{"compound": "amorphous indium gallium oxide with an atomic In:Ga ratio of 1:5", "system": "H that isn't a hydroxyl's at an O vacancy holding one H (charge 0; with one electron trapped on metals)", "method": "HSE06 on r2SCAN geometries", "remark": "not checked against measurements; a learned potential made the glass; such forms are almost never the stable ones; some sites may ionize in a larger cell; some sites aren't minima in HSE06", "isotropic ¹H hyperfine coupling (mean over 13 sites) [MHz]": 43, "isotropic ¹H hyperfine coupling (lowest of 13 sites) [MHz]": 5, "isotropic ¹H hyperfine coupling (highest of 13 sites) [MHz]": 168, "scatter (1σ) of the isotropic ¹H hyperfine coupling (over 13 sites) [MHz]": 47, "isotropic ¹H hyperfine coupling (mean over the 7 sites where it's bonded to 2 Ga) [MHz]": 18, "isotropic ¹H hyperfine coupling (mean over the 4 sites where it's bonded to 1 In and 1 Ga) [MHz]": 73}
{"compound": "amorphous gallium zinc oxide with an atomic Ga:Zn ratio of 5:1", "system": "H atom (neighbours Ga at 1.57 Å (which has 3 O); nearest O at 2.26 and 2.42 Å) at an O vacancy holding one H (charge 0; as H on metal; the missing O was bonded to 2 Ga and 1 Zn; nearest metals Ga at 1.7 Å, Ga at 1.8 Å, Zn at 2.4 Å, Ga at 2.9 Å and Ga at 3.1 Å)", "method": "LAK on r2SCAN geometries", "remark": "not checked against measurements; a learned potential made the glass; this form is never the stable one in HSE06", "isotropic ¹H hyperfine coupling [MHz]": 3.1, "principal ¹H hyperfine value (smallest in size) [MHz]": 1.2, "principal ¹H hyperfine value (middle in size) [MHz]": 1.7, "principal ¹H hyperfine value (largest in size) [MHz]": 6.4}
{"compound": "In-Ga-Zn oxide (amorphous, 2:1:1 metal atomic ratio)", "system": "H atom (neighbours Zn at 1.80 Å (which has 4 O), Zn at 1.90 Å (4 O), In at 2.02 Å (5 O); nearest O at 2.21 and 2.33 Å) with the most spin in its sphere at interstitial H (charge 0; as H on metal; nearest metals Zn at 1.8 Å, Zn at 1.9 Å, In at 2.0 Å, Zn at 2.4 Å and Ga at 3.2 Å)", "method": "r2SCAN meta-GGA", "remark": "a learned potential made the glass; this form is never the stable one in HSE06", "isotropic ¹H hyperfine coupling [MHz]": 756, "principal ¹H hyperfine value (smallest in size) [MHz]": 754, "principal ¹H hyperfine value (middle in size) [MHz]": 755, "principal ¹H hyperfine value (largest in size) [MHz]": 760}
{"compound": "InGaZnO4 with an amorphous structure", "system": "H atom (neighbours Zn at 1.76 Å (which has 4 O); nearest O at 2.40 and 2.43 Å) with the most spin in its sphere at interstitial H (charge 0; as H on metal; nearest metals Zn at 1.8 Å, Zn at 2.4 Å, Ga at 2.4 Å, In at 2.5 Å and In at 2.9 Å)", "method": "HSE06 on r2SCAN geometries", "remark": "a learned potential made the glass; this form is never the stable one in HSE06", "isotropic ¹H hyperfine coupling [MHz]": 1011, "principal ¹H hyperfine value (smallest in size) [MHz]": 1009, "principal ¹H hyperfine value (middle in size) [MHz]": 1012, "principal ¹H hyperfine value (largest in size) [MHz]": 1012}